First-principles data

HgCd2S3 [P3m1, trigonal]; Stillinger-Weber (force field); Voigt–Reuss–Hill shear modulus 35.15 GPa; aggregate Young's modulus Y (VRH) 89.02 GPa; c11 113.6 GPa; c12 39.59 GPa; c13 36.76 GPa; c33 117.9 GPa
Pb3MgO [Pm-3m]; MACE-MPA-0 (machine-learned potential); Voigt–Reuss–Hill shear modulus 11.12 GPa; aggregate Young's modulus Y (VRH) 31.30 GPa; c11 91.88 GPa; c12 38.08 GPa; c44 5.56 GPa; polycrystalline Poisson's ratio ν (Hill average) 0.407
Pb5Ba [P6/mmm, hexagonal]; MACE-MPA-0 (machine-learned potential); Voigt–Reuss–Hill shear modulus 11.35 GPa; aggregate Young's modulus Y (VRH) 30.11 GPa; c11 54.10 GPa; c12 38.71 GPa; c13 11.35 GPa; c33 41.50 GPa
CuNiCo [P4/nmm, tetragonal]; EAM (force field); Voigt–Reuss–Hill shear modulus 67.22 GPa; aggregate Young's modulus Y (VRH) 175.0 GPa; c11 265.2 GPa; c12 59.30 GPa; c13 122.0 GPa; c33 187.8 GPa
LaSb2O4Cl [P4/mmm, tetragonal]; DFT-PBEsol; Voigt–Reuss–Hill shear modulus 33.56 GPa; aggregate Young's modulus Y (VRH) 88.18 GPa; c11 175.2 GPa; c12 82.41 GPa; c13 35.05 GPa
MnSr3N3 [Cmcm, orthorhombic]; MACE-MPA-0 (machine-learned potential); Voigt–Reuss–Hill shear modulus 31.67 GPa; aggregate Young's modulus Y (VRH) 81.14 GPa; polycrystalline Poisson's ratio ν (Hill average) 0.281; longitudinal sound speed in the polycrystalline material 4.691 km/s; v_t (polycrystal) 2.588 km/s; elastic-constant Debye temperature T_D 327.3 K
CoTiZrSi2 [I-4m2, tetragonal]; SevenNet-l3i5 (machine-learned potential); Voigt–Reuss–Hill shear modulus 50.18 GPa; aggregate Young's modulus Y (VRH) 135.1 GPa; c11 184.3 GPa; c12 144.4 GPa; c13 106.1 GPa; c33 240.8 GPa
Sn2HfGeO8 [Cmmm, orthorhombic]; MACE-MPA-0 (machine-learned potential); Voigt–Reuss–Hill shear modulus 94.18 GPa; aggregate Young's modulus Y (VRH) 240.6 GPa; polycrystalline Poisson's ratio ν (Hill average) 0.278; longitudinal sound speed in the polycrystalline material 6.524 km/s; v_t (polycrystal) 3.620 km/s; elastic-constant Debye temperature T_D 526.2 K
Cs2RbIrO6 [Fm-3m]; MACE-MPA-0 (machine-learned potential); Voigt–Reuss–Hill shear modulus 8.02 GPa; aggregate Young's modulus Y (VRH) 21.80 GPa; c11 50.77 GPa; c12 13.55 GPa; c44 4.19 GPa; polycrystalline Poisson's ratio ν (Hill average) 0.360
HgRb2Cs2Sb2 [R-3m, rhombohedral], same cell size and shape as Cs2K2HgSb2; PET-MAD-S 1.6 (machine-learned potential); Voigt–Reuss–Hill shear modulus 4.85 GPa; aggregate Young's modulus Y (VRH) 12.85 GPa; c11 18.98 GPa; c12 8.92 GPa; c13 6.71 GPa; c33 27.49 GPa
Ge2HfSiO8 [Pmmm, orthorhombic], same cell size and shape as Ge2TiSiO8; MACE-MPA-0+D3(BJ) (machine-learned potential); Voigt–Reuss–Hill shear modulus 129.6 GPa; aggregate Young's modulus Y (VRH) 340.0 GPa; polycrystalline Poisson's ratio ν (Hill average) 0.311; longitudinal sound speed in the polycrystalline material 8.162 km/s; v_t (polycrystal) 4.272 km/s; elastic-constant Debye temperature T_D 675.4 K
Fe15Pt [Pm-3m, cubic]; MACE-MPA-0 (machine-learned potential); Voigt–Reuss–Hill shear modulus 87.23 GPa; aggregate Young's modulus Y (VRH) 228.4 GPa; c11 267.8 GPa; c12 165.4 GPa; c44 124.7 GPa; polycrystalline Poisson's ratio ν (Hill average) 0.309
AlCsSe2 [C2/c, monoclinic], same cell size and shape as CsGaSe2; SevenNet-l3i5+D3(BJ) (machine-learned potential); Voigt–Reuss–Hill shear modulus 6.34 GPa; aggregate Young's modulus Y (VRH) 16.29 GPa; polycrystalline Poisson's ratio ν (Hill average) 0.284; longitudinal sound speed in the polycrystalline material 2.334 km/s; v_t (polycrystal) 1.281 km/s; elastic-constant Debye temperature T_D 131.1 K
Zn3MgS3Te [P3m1, trigonal]; PET-MAD-S 1.6+D3(BJ) (machine-learned potential); Voigt–Reuss–Hill shear modulus 27.26 GPa; aggregate Young's modulus Y (VRH) 71.59 GPa; c11 102.5 GPa; c12 47.82 GPa; c13 39.28 GPa; c33 116.6 GPa
Pd5AuP [P4/mmm]; PET-MAD-S 1.6 (machine-learned potential); Voigt–Reuss–Hill shear modulus 49.48 GPa; aggregate Young's modulus Y (VRH) 134.6 GPa; c11 218.5 GPa; c12 147.0 GPa; c13 115.2 GPa; c33 253.1 GPa
Hg3BeTe4 [R3m]; DFT-r2SCAN; Voigt–Reuss–Hill shear modulus 15.39 GPa; aggregate Young's modulus Y (VRH) 41.26 GPa; c11 61.74 GPa; c12 31.71 GPa; c13 29.85 GPa; c33 83.34 GPa